Y2MoO6 (C2/c, No. 15) was studied in Boltzmann equation in r²SCAN, where its coherence fraction κC/(κP + κC) at 300 K from r2SCAN BTE calculations equals 21.12 %, its anisotropy factor κ_lat(max)/κ_lat(min) at T = 300 K from the BTE with the r2SCAN meta-GGA equals 1.44, its κ_lat along the lowest-conductivity axis (T = 300 K, r²SCAN) equals 2.54 W/mK, its mean relative spectral width of the phonon modes at 300 K from Boltzmann transport theory at the r²SCAN level equals 2.38 % and its orientation-averaged phonon thermal conductivity at 300 K from r²SCAN Boltzmann transport calculations equals 3.00 W/mK.
Within Boltzmann equation in r²SCAN, MgAl2GeN4 (I-42m) is found to have a coherence fraction κC/(κP + κC) at 300 K from r2SCAN BTE calculations of 0.18 %, an anisotropy factor κ_lat(max)/κ_lat(min) at T = 300 K from the BTE with the r2SCAN meta-GGA of 1.04, a smallest eigenvalue of the κL tensor at 300 K (r2SCAN-BTE) of 90.03 W/mK, a mean relative spectral width of the phonon modes at 300 K from Boltzmann transport theory at the r²SCAN level of 0.25 % and an average κL (r2SCAN, 300 K) of 92.4 W/mK.
Li2CaGeO4 (I-42m, No. 121) was studied in Boltzmann equation in r²SCAN+rVV10, where its coherence fraction κC/(κP + κC) at 300 K from r2SCAN BTE calculations equals 4.01 %, its anisotropy factor κ_lat(max)/κ_lat(min) at T = 300 K from the BTE with the r2SCAN meta-GGA equals 1.51, its smallest eigenvalue of the κL tensor at 300 K (r2SCAN-BTE) equals 6.66 W/mK, its mean relative spectral width of the phonon modes at 300 K from Boltzmann transport theory at the r²SCAN level equals 1.72 % and its orientation-averaged phonon thermal conductivity at 300 K from r²SCAN Boltzmann transport calculations equals 8.94 W/mK.
Within Boltzmann equation in r²SCAN+rVV10, ZrGe2O6 (P-31m) is found to have a coherence fraction κC/(κP + κC) at 300 K from r2SCAN BTE calculations of 2.00 %, an anisotropy factor κ_lat(max)/κ_lat(min) at T = 300 K from the BTE with the r2SCAN meta-GGA of 1.11, a smallest eigenvalue of the κL tensor at 300 K (r2SCAN-BTE) of 17.24 W/mK, a mean relative spectral width of the phonon modes at 300 K from Boltzmann transport theory at the r²SCAN level of 1.10 % and an orientation-averaged phonon thermal conductivity at 300 K from r²SCAN Boltzmann transport calculations of 18.52 W/mK.
Sr4SiAs4 (P-43n) was studied in Boltzmann equation in r²SCAN+rVV10, where its coherence fraction κC/(κP + κC) at 300 K from r2SCAN BTE calculations equals 20.70 %, its anisotropy factor κ_lat(max)/κ_lat(min) at T = 300 K from the BTE with the r2SCAN meta-GGA equals 1.00, its smallest eigenvalue of the κL tensor at 300 K (r2SCAN-BTE) equals 2.24 W/mK, its mean relative spectral width of the phonon modes at 300 K from Boltzmann transport theory at the r²SCAN level equals 1.17 % and its average lattice thermal conductivity at 300 K (r2SCAN+rVV10) equals 2.24 W/mK.
In2BiP (I-42d, No. 122) was studied in Boltzmann equation in r²SCAN, where its coherence fraction κC/(κP + κC) at 300 K from r2SCAN BTE calculations equals 1.15 % and its mean relative spectral width of the phonon modes at 300 K from Boltzmann transport theory at the r²SCAN level equals 0.74 %.
Within Boltzmann equation in r²SCAN, Al2SiTe (I-42d, No. 122) is found to have a coherence fraction κC/(κP + κC) at 300 K from r2SCAN BTE calculations of 0.67 %, an anisotropy factor κ_lat(max)/κ_lat(min) at T = 300 K from the BTE with the r2SCAN meta-GGA of 1.11, a smallest eigenvalue of the κL tensor at 300 K (r2SCAN-BTE) of 14.78 W/mK, a mean relative spectral width of the phonon modes at 300 K from Boltzmann transport theory at the r²SCAN level of 0.67 %, an orientation-averaged phonon thermal conductivity at 300 K from r²SCAN Boltzmann transport calculations of 15.83 W/mK and a mean phonon thermal conductivity κph at 300 K and 50 nm grain size calculated with the r2SCAN functional of 4.5 W/mK.
Within Boltzmann equation in r²SCAN, orthorhombic Sr2Ge (Pnma, No. 62) is found to have a coherence fraction κC/(κP + κC) at 300 K from r2SCAN BTE calculations of 16.24 %, an anisotropy factor κ_lat(max)/κ_lat(min) at T = 300 K from the BTE with the r2SCAN meta-GGA of 1.08, a smallest eigenvalue of the κL tensor at 300 K (r2SCAN-BTE) of 1.17 W/mK, a mean relative spectral width of the phonon modes at 300 K from Boltzmann transport theory at the r²SCAN level of 2.55 % and an average κL (r2SCAN, 300 K) of 1.2 W/mK.
Within Boltzmann equation in r²SCAN, Ba3Hf2O7 (I4/mmm, No. 139) is found to have a coherence fraction κC/(κP + κC) at 300 K from r2SCAN BTE calculations of 9.00 %, an anisotropy factor κ_lat(max)/κ_lat(min) at T = 300 K from the BTE with the r2SCAN meta-GGA of 1.90, a smallest eigenvalue of the κL tensor at 300 K (r2SCAN-BTE) of 2.70 W/mK, a mean relative spectral width of the phonon modes at 300 K from Boltzmann transport theory at the r²SCAN level of 2.79 % and an orientation-averaged phonon thermal conductivity at 300 K from r²SCAN Boltzmann transport calculations of 4.31 W/mK.
Sr3(BO3)P (P6_3/mmc, No. 194) was studied in Boltzmann equation in r²SCAN, where its coherence fraction κC/(κP + κC) at 300 K from r2SCAN BTE calculations equals 5.88 %, its κL,max/κL,min (r2SCAN, 300 K) equals 1.04, its κ_lat along the lowest-conductivity axis (T = 300 K, r²SCAN) equals 2.93 W/mK, its mean relative phonon linewidth at 300 K (r2SCAN) equals 2.3 % and its orientation-averaged phonon thermal conductivity at 300 K from r²SCAN Boltzmann transport calculations equals 3.01 W/mK.
CuBe2GaSe4 (I-42m, No. 121) was studied in Boltzmann equation in r²SCAN, where its coherence fraction κC/(κP + κC) at 300 K from r2SCAN BTE calculations equals 0.66 %, its κL,max/κL,min (r2SCAN, 300 K) equals 1.17, its κ_lat along the lowest-conductivity axis (T = 300 K, r²SCAN) equals 15.25 W/mK, its mean relative phonon linewidth at 300 K (r2SCAN) equals 0.9 % and its orientation-averaged phonon thermal conductivity at 300 K from r²SCAN Boltzmann transport calculations equals 16.96 W/mK.
Within Boltzmann equation in r²SCAN, Ba2Zn7F18 (P-1) is found to have a coherence fraction κC/(κP + κC) at 300 K from r2SCAN BTE calculations of 31.00 %, an anisotropy factor κ_lat(max)/κ_lat(min) at T = 300 K from the BTE with the r2SCAN meta-GGA of 1.17, a smallest eigenvalue of the κL tensor at 300 K (r2SCAN-BTE) of 1.66 W/mK, a mean relative spectral width of the phonon modes at 300 K from Boltzmann transport theory at the r²SCAN level of 4.70 % and an average κL (r2SCAN, 300 K) of 1.83 W/mK.